Calculated properties

Calculations on TaW2MoC4 [Amm2] with DFT-PBEsol yield an E$_{form}$ of -0.23 eV/atom. Calculations on Ga$_{2}$NP [P3m1, no. 156] with DFT (LDA) (remark: doubtful: it includes the strain energy of another functional's geometry) yield an E$_{form}$ of -0.33 eV/atom. With PW91, we obtain for ordered Sc$_{0.5}$In$_{0.5}$N [Pmmn, no. 59] (remark: doubtful: it includes the strain energy of another functional's geometry) an E$_{form}$ of -1.04 eV/atom. Calculations on PbGaIn$_{10}$ [C2, no. 5] with DFT (r2SCAN) (remark: doubtful: it includes the strain energy of another functional's geometry) yield an E$_{form}$ of 0.04 eV/atom. With vdW-DF2, we obtain for Pd$_{3}$PtSiGe$_{3}$ [Pm, no. 6] an E$_{form}$ of -0.25 eV/atom. Calculations on TiSnWSe6 [Cm] with PBE+D3(BJ) yield an E$_{form}$ of -0.57 eV/atom. With DFT-PBEsol, we obtain for CdPd$_{2}$Lu$_{2}$ [P4/mbm, no. 127] an E$_{form}$ of -0.76 eV/atom. With DFT-PBEsol, we obtain for SrRu2ZrO6 [Fm-3m] an E$_{form}$ of -1.54 eV/atom. With PBE+D3, we obtain for CuSnCd$_{2}$O$_{4}$ [P4mm, no. 99] an E$_{form}$ of -0.81 eV/atom. Calculations on Al$_{2}$ScLaO$_{6}$ [P$\bar{3}$m1, no. 164] with DFT-PBE yield an E$_{form}$ of -3.11 eV/atom. With DFT-PBE, we obtain for In3Al2As3P2 [R3m] an E$_{form}$ of -0.32 eV/atom. Calculations on Sn$_{2}$Ag$_{3}$Ni$_{3}$ [Pmm2, no. 25] with DFT (LDA) (remark: doubtful: it includes the strain energy of another functional's geometry) yield an E$_{form}$ of 0.07 eV/atom. Calculations on SnAgNa$_{2}$ [P6$_{3}$/mmc, no. 194] with DFT-PBE yield an E$_{form}$ of -0.15 eV/atom. With PBEsol+D3, we obtain for Cs$_{2}$Mg$_{2}$SbBi [P4mm, no. 99] an E$_{form}$ of -0.59 eV/atom. With DFT-PBEsol, we obtain for Al4TeSeS2 [Fmm2] an E$_{form}$ of -0.43 eV/atom. Calculations on SiC [Cm, no. 8] with DFT-PBE yield an E$_{form}$ of 0.46 eV/atom. When SiC (phase not stated) is measured, the formation enthalpy is -65 kJ/mol (298 K). With DFT-PBE, we obtain for AlGa$_{2}$LuO$_{6}$ [R3, no. 146] an E$_{form}$ of -2.46 eV/atom. With DFT (r2SCAN), we obtain for ordered Hf$_{0.5}$Zr$_{0.5}$N [P4/mmm, no. 123] an E$_{form}$ of -1.98 eV/atom. Calculations on Ga$_{2}$Tl$_{2}$SeTe$_{3}$ [Cmcm, no. 63] with SCAN (remark: doubtful: it includes the strain energy of another functional's geometry) yield an E$_{form}$ of -0.42 eV/atom. Calculations on LuNbO4 [P-4m2] with DFT-PBE yield an E$_{form}$ of -2.94 eV/atom. Calculations on In$_{2}$Sc$_{5}$N$_{7}$ [R$\bar{3}$m, no. 166] with MACE-MPA-0 (machine-learned potential) yield an E$_{form}$ of -1.30 eV/atom. With SCAN, we obtain for the hafnium zirconium titanium telluride HfZrTi₂Te₈ [P2/m] (remark: doubtful: it includes the strain energy of another functional's geometry) an E$_{form}$ of -0.83 eV/atom. With PBE+SOC, we obtain for SnSi$_{2}$Ge$_{3}$ [Cm, no. 8] (Cm order) (remark: doubtful: it includes the strain energy of another functional's geometry) an E$_{form}$ of 0.08 eV/atom. Calculations on SnGeCO [R3m, no. 160] with DFT-PBE yield an E$_{form}$ of 0.09 eV/atom. Calculations on Ta$_{2}$W$_{2}$S$_{3}$Se$_{5}$ [P3m1, no. 156] with PW91 (remark: doubtful: it includes the strain energy of another functional's geometry) yield an E$_{form}$ of -0.75 eV/atom. Calculations on Sc4In3N7 [R3m] with DFT-PBEsol (remark: doubtful: it includes the strain energy of another functional's geometry) yield an E$_{form}$ of -1.11 eV/atom. With LAK, we obtain for WTiO$_{5}$ [Amm2, no. 38] (remark: doubtful: it includes the strain energy of another functional's geometry) an E$_{form}$ of -2.69 eV/atom. With MACE-MPA-0 (machine-learned potential), we obtain for TiTaBa$_{2}$O$_{6}$ [P4/mmm, no. 123] an E$_{form}$ of -3.15 eV/atom. Calculations on Sn$_{6}$Cu$_{2}$Pd$_{3}$Co [P$\bar{3}$m1, no. 164] with DFT-PBE (remark: doubtful: it includes the strain energy of another functional's geometry) yield an E$_{form}$ of -0.24 eV/atom. Calculations on Co$_{9}$EuGe$_{2}$ [I4$_{1}$/amd, no. 141] with PBE+U yield an E$_{form}$ of -0.05 eV/atom. With DFT-PBE, we obtain for Sn$_{3}$Se$_{2}$Te [P$\bar{3}$m1, no. 164] an E$_{form}$ of -0.39 eV/atom. Calculations on AsTe [Fm$\bar{3}$m, no. 225] with r2SCAN+D3(BJ) yield an E$_{form}$ of 0.12 eV/atom.